DFT results

[HSE06] ordered Zn0.25Cd0.75AlAsO (P1, No. 1): Cd–neighbour distance averaged over the 3 closest atoms = 2.324 Å